According to r2SCAN+D3(BJ), As3S3O2 in I4/mmm, no. 139 has a formation energy of -0.4 eV/atom.
At the r²SCAN level, ZnCd2HgS3Se in Pm, no. 6 shows a formation energy of -0.7 eV/atom.
According to HSE06, Sc2RhAu in P4/mmm, no. 123 has a formation energy of -1.0 eV/atom.
At the PBEsol level, TiAgAl in Immm, no. 71 shows a formation energy of -0.2 eV/atom.
According to PBEsol, LaZrTaO6 in P42nm has a formation energy of -3.2 eV/atom.
At the r²SCAN level, Ta5Nb3Au2 in Amm2, no. 38 shows a formation energy of -0.1 eV/atom.
According to PBEsol, LuInB2O6 in R-3, no. 148 has a formation energy of -2.6 eV/atom.
At the r²SCAN level, In6N2PAs3 in P3m1, no. 156 shows a formation energy of -0.1 eV/atom.
According to PBEsol, Ru2CoPtNi2Al6 in I4mm, no. 107 has a formation energy of -0.7 eV/atom.
At the RPA@r2SCAN level, AuAg2In in I-4m2, no. 119 shows a formation energy of -0.1 eV/atom.
According to PBEsol, LaNiRuSn2 in I-4m2 has a formation energy of -0.4 eV/atom.
According to OFR2, MnFeB2 in Imm2 has a formation energy of -0.2 eV/atom.